{"compound": "monoclinic Np2O2Cl5", "space_group": "C2/m", "method": "r2SCAN+U", "mean Bader basin volume (Np) [Å³]": 16.9, "mean Bader basin volume (O) [Å³]": 16.4, "mean Bader basin volume (Cl) [Å³]": 30.7}
{"compound": "orthorhombic K3CeP2", "space_group": "Ibam", "method": "r2SCAN+rVV10", "mean Bader basin volume (K) [Å³]": 26.9, "mean Bader basin volume (Ce) [Å³]": 24.9, "mean Bader basin volume (P) [Å³]": 54.8}
{"compound": "FrRb3At4", "space_group": "Cmmm", "method": "r2SCAN+rVV10", "mean Bader basin volume (Fr) [Å³]": 47.1, "mean Bader basin volume (Rb) [Å³]": 32.0, "mean Bader basin volume (At) [Å³]": 71.2}
{"compound": "orthorhombic La5PdTe2", "space_group": "Pbam", "method": "r2SCAN+rVV10", "mean Bader basin volume (La) [Å³]": 27.3, "mean Bader basin volume (Pd) [Å³]": 34.0, "mean Bader basin volume (Te) [Å³]": 39.1}